Ca2LaFe2GaO8 (space group Pm, no. 6) by Boltzmann equation in r2SCAN (remark: without scattering by spins) → κL anisotropy (max/min) at 300 K from the r²SCAN phonon BTE 1.48, lattice thermal conductivity along the least conductive direction at 300 K (BTE, r2SCAN) 2.42 W/mK, lattice thermal conductivity (κxx + κyy + κzz)/3 at 300 K in r2SCAN 3.14 W/mK
orthorhombic CrVO4 (space group Cmcm, no. 63) by Boltzmann equation in r2SCAN (remark: without scattering by spins) → κL anisotropy (max/min) at 300 K from the r²SCAN phonon BTE 1.08, lattice thermal conductivity along the least conductive direction at 300 K (BTE, r2SCAN) 26.15 W/mK, lattice thermal conductivity (κxx + κyy + κzz)/3 at 300 K in r2SCAN 27.5 W/mK